Simulation summary

Crystal & Symmetry & Theory & Result \\
\hline
tetragonal KBrF4 & I4/mcm & DFT-r2SCAN & 1D u_rms(K) at 298 K 0.157 Å; 1D u_rms(Br) at 298 K 0.136 Å; 1D u_rms(F) at 298 K 0.181 Å \\
hexagonal EuGaSn & P63/mmc & DFT-r2SCAN & 1D u_rms(Eu) at 298 K 0.106 Å; 1D u_rms(Ga) at 298 K 0.112 Å; 1D u_rms(Sn) at 298 K 0.100 Å \\
orthorhombic GdMnO3 & Pnma & r2SCAN+U & 1D u_rms(Gd) at 298 K 0.068 Å; 1D u_rms(Mn) at 298 K 0.064 Å; 1D u_rms(O) at 298 K 0.077 Å \\
2H-MoSe2 & P63/mmc & r2SCAN+rVV10 & 1D u_rms(Mo) at 298 K 0.067 Å; 1D u_rms(Se) at 298 K 0.075 Å \\